DFT results

When the (10-11) face of Mg4Pt2Ag [R-3m] (11.5 Å film) is calculated with DFT-r2SCAN, the work function Φ is 3.48 eV.
We ran DFT-HSE06 on AgZn2TlS4 [I-42m] and found that its V/N is 22.6 A^3/atom.